First-principles data

1. SnWO4 [Pnna], (010) surface, ending in half a plane of Sn over O, from the bulk band edges: r2SCAN VBM depth below vacuum 5.20 eV
2. cubic potassium cesium antimonide, self-localized electron: r²SCAN+rVV10 (remark: no self-trapped carrier was found) energy gain upon self-trapping 0.00 eV
3. Li5O5Ta [#12], (110) face, outermost layer a half layer of O, subsurface Li: r2SCAN displacement of surface oxygen atoms away from the middle of the slab -0.04 angstrom
4. BCsFeO11P3 [#62], (001) face, outermost layer 2 O, subsurface O: r²SCAN+U displacement of surface oxygen atoms away from the middle of the slab -0.22 angstrom
5. Zn0.25Cu0.75WO4 [P2/c], random alloy: r2SCAN (remark: The cell didn't keep the structure that is given, since it was strained by 6%, so its values are those of a distorted form) formation energy from the elements -1.88 eV atom⁻¹
6. AlH6K2Li [#166], Si on the Al site (Si_Al), 3b site (0, 0, 0.5), in equilibrium with the compound's decomposition products: r²SCAN with HSE06 band edges formation energy for EF in the middle of the band gap 1.10 eV
7. tetragonal AGS, Eu on the Ag site (Eu_Ag), at the chemical potential limit most favorable to the defect: r²SCAN with HSE06 band edges (remark: further charges may be stable) defect formation energy ΔHD,q (q = +2, EF = EV) 0.22 eV, defect formation energy ΔHD,q (q = +1, EF = EV) 0.07 eV
8. magnesium orthogermanate [#74], hole self-trapping: r2SCAN energy gain upon self-trapping 0.80 eV, level position above the VBM 2.06 eV, energy cost of the lattice distortion 1.26 eV, hopping energy barrier E_hop 0.07 eV
9. BiMg2O6P [#62], missing Mg atom (v_Mg), 4c site (0.41, 0.25, 0.8): r²SCAN with HSE06 band edges (remark: further charges may be stable) unpaired electron number in the q = +2 state 2, unpaired electron number in the q = -1 state 1, unpaired electron number in the q = -2 state 0.00
10. CdMg2Se3 [#9], missing Cd atom (v_Cd), at the chemical potential limit most favorable to the defect: r²SCAN+rVV10 with HSE06 band edges defect formation energy ΔHD,q (q = +3, EF = EV) 1.53 eV, defect formation energy ΔHD,q (q = +2, EF = EV) 1.24 eV, defect formation energy ΔHD,q (q = 0, EF = EV) 3.00 eV, defect formation energy ΔHD,q (q = -1, EF = EV) 3.35 eV, defect formation energy ΔHD,q (q = -2, EF = EV) 5.16 eV
11. CaTi2O4-type magnesium chromite, (001) face, outermost layer MgO, subsurface O, from the bulk band edges: r²SCAN+U VBM depth below vacuum 6.01 eV
12. Hg2NpO4 [#2]: r²SCAN+rVV10 formation energy from the elements -1.83 eV atom⁻¹
13. As2Mg [#98], O on the As site (O_As): r²SCAN with HSE06 band edges emission bandwidth at room temperature for electron capture by a center of charge 0 0.29 eV
14. BAs, Li migration by the interstitial mechanism, zinc-blende, charge +1: RPA+ on r²SCAN's orbitals (remark: this method missed its lab check) E_mig for diffusion in three dimensions 1.38 eV
15. YRh2 [Fd-3m], (100) surface, ending in half a plane of Rh over Y: r2SCAN surface energy 1.98 J/m^2
16. Ga3Ni2 [#164], (10-10) face, outermost layer a half layer of Ga, subsurface NiGa: r2SCAN azimuthally averaged tensile surface stress 1.2 N/m